Computed values

hybrid DFT (HSE06) predicts that the CsCl-type potassium fluoride (110) surface (6.7 Å film) has a theoretical minimum vertical band gap of 6.218 eV. Experimentally, bulk KF (rocksalt, Fm-3m) has a band gap of 10.7 eV.